{"formula": "SnLa₂TiO₆", "sg": "R3̄", "xc": "r2SCAN0", "calculated Eg (direct) [eV]": 3.179}